At the HSE06 hybrid DFT level, Ba2PI (P-3m1, no. 164) shows a calculated bandgap of 2.1 eV.
At the HSE06 hybrid DFT level, Cs2PtCl2Br2 (Pmm2, no. 25) shows a calculated bandgap of 3.4 eV.
According to HSE12, Co2NiGe2 (cobalt nickel germanide) (R3m, no. 160) (at p = 12 GPa) has a calculated bandgap of 0.0 eV.
At the r2SCAN+D3(BJ) level, Sn4HfS4Se6 (P3m1, no. 156) shows a calculated bandgap of 1.0 eV.
According to optPBE-vdW, LuMoO4Cl (P-1, no. 2) has a calculated bandgap of 2.9 eV.
At the MS-B86bl level, ordered Mg0.75Zn0.25O (Cmmm, no. 65) shows a calculated bandgap of 3.5 eV.
According to MS-PBEl, CuSi2P3 (Imm2, no. 44) has a calculated bandgap of 0.0 eV.
According to HSE06 hybrid DFT, TiMoRu2 (Cmcm) (on the lattice of TiTaRu2) has a calculated bandgap of 0.0 eV.